{"compound": "Hf3Se", "space_group": "Cmcm", "system": "Nb substituting for Hf (15-fold site), 1 in 18", "method": "r2SCAN", "substitution energy [eV]": 0.77}
{"compound": "Ti4VGe3 (titanium vanadium germanide)", "space_group": "No. 140", "system": "(101) facet, 8.8 Å film", "method": "PBEsol", "WF [eV]": 3.91}
{"compound": "yttrium fluoroselenide", "space_group": "No. 129", "system": "v_Se×, 24-atom cell, from the pure elements", "method": "r2SCAN+rVV10", "E_f [eV]": 4.50}
{"compound": "Cr3Rh7 intermetallic", "space_group": "No. 12", "system": "(110) facet, 14.4 Å film", "method": "PBEsol", "remark": "not the ground state", "average distance from each atom to its closest neighbor [Å]": 2.552, "separation of the film's two opposite outermost atomic planes [Å]": 13.41, "shortest nearest-neighbor distance [Å]": 2.479}
{"compound": "PbCd4Te5 (lead cadmium telluride)", "space_group": "No. 44", "method": "vdW-DF3-opt2", "theoretical lowest direct band-gap energy E_dir [eV]": 1.300}
{"compound": "WPt3 intermetallic", "space_group": "No. 194", "system": "(0001) facet, 9.2 Å film", "method": "r2SCAN", "WF [eV]": 5.40}
{"compound": "BaLa3 intermetallic", "space_group": "No. 166", "system": "(11-20) facet, 11.2 Å film", "method": "r2SCAN", "WF [eV]": 2.52}
{"compound": "ScInAlN3 (scandium indium aluminum nitride)", "space_group": "No. 15", "system": "Al_In×, 36-atom cell, from the pure elements", "method": "HSE06", "remark": "doubtful: it includes the strain energy of another functional's geometry", "E_f [eV]": -2.86}
{"compound": "CdHg2S3 (cadmium mercury sulfide)", "space_group": "No. 9", "system": "(010) facet, 6.2 Å film", "method": "PBEsol", "E_vac − E_VBM [eV]": 5.58}
{"compound": "MgYSc2O", "space_group": "P4/mmm", "system": "neutral Sc interstitial, 30-atom cell", "method": "vdW-DF2", "N(E) within ~0.4 eV of E_F [states/eV per atom]": 0.851}
{"compound": "RhRb5SeO2", "space_group": "No. 123", "method": "PBEsol", "theoretical largest energy gap near the Fermi level [eV]": 0.878, "theoretical occupied-unoccupied gap [eV]": 0.878}
{"compound": "Ti4Nb3Pt2 intermetallic", "space_group": "No. 164", "system": "(10-10) facet, 7.7 Å film", "method": "AM05", "remark": "doubtful: it includes the strain energy of another functional's geometry", "surface energy σ [J m-2]": 2.73}
{"compound": "ordered CoIn0.2Al0.8 (110) surface", "space_group": "No. 123", "system": "6.0 Å film", "method": "BEEF-vdW", "N(E) within ~0.2 eV of E_F [states/eV per atom]": 0.914}
{"compound": "WTaAs3 (tungsten tantalum arsenide)", "space_group": "No. 12", "system": "(100) facet, 11.0 Å film", "method": "HISS", "theoretical band gap E_g [eV]": 0.00}
{"compound": "ordered Hf0.5Ti0.5Ir2Zn", "space_group": "No. 123", "system": "v_Hf×, 32-atom cell, from the pure elements", "method": "PBEsol", "E_f [eV]": 5.17}
{"compound": "YNi4GaAl2 intermetallic", "space_group": "No. 166", "system": "(11-20) facet, 6.0 Å film", "method": "LDA", "N(E) within ~0.2 eV of E_F [states/eV per atom]": 0.645}